Computed values

[HSE06] La2Ir2Ni (Immm), +4.5% biaxial strain in the (001) plane, other dimensions held: calculated energy gap = 0.00 eV
[BEEF-vdW] Ni₂CoSc₃ (P4/mmm): net magnetic moment μ = 0.06 μB/atom
[MS1] Nb2Ta (C2/m), +1.5% uniaxial strain along [100]: near-Fermi-level density of states (DOS, window half-width ≈ 0.2 eV) = 1.416 states/eV per atom, mean Fermi speed = 4.737 10⁵ m/s, strain energy per atom = 1.507 meV/atom, uniaxial stress (+ tensile, − compressive) = 1.666 GPa
[r²SCAN] Zn₂SnCdTe₄ (I-4), -0.75% uniaxial strain along [001] (remark: without LO-TO splitting): highest-frequency Γ mode without LO–TO splitting = 171 cm⁻¹
[PBEsol] ZnAuNi₂ (Cmmm): V/N = 12.7 Å^3/atom
[WC] Hf₂CaSrN₄ (P4mm), +1.6% biaxial strain in the (001) plane, other dimensions held: calculated energy gap = 1.50 eV
[r²SCAN] Al₄CuCaGe₂ (R-3m): lowest zone-center optical phonon frequency (negative if imaginary) = 87.72 cm⁻¹
[mTASK] Cu₂LuLaO₂Se₂ (P4mm): calculated smallest direct gap = 2.335 eV
[AM05] HfCo₂Si₂ (I4/mmm): V/N = 12.9 Å^3/atom
[GFN1-xTB (tight binding)] Ge₇C (Amm2), +0.8% biaxial strain in the (001) plane: V/N = 21.6 Å^3/atom
[LDA] MgZr3C (Pm-3m) (remark: without LO-TO splitting): highest-frequency Γ mode without LO–TO splitting = 594 cm⁻¹
[r2SCAN+D3(BJ)] Ge₂STe₃ (Cm): calculated energy gap = 0.22 eV